First-principles data

[PBEsol] Zr3RuFe2 (space group P4/mmm, no. 123): DOS within ~0.4 eV of E_F = 0.571 states/eV per atom, degree of spin polarisation around E_F = 15.21 %, maximum atom-resolved spin moment = 0.268 μB